Computed values

r²SCAN+rVV10 gives AlCl3 (C2/m) an average phonon frequency of the Al atoms of 308 cm⁻¹ and an average phonon frequency of the Cl atoms of 207 cm⁻¹.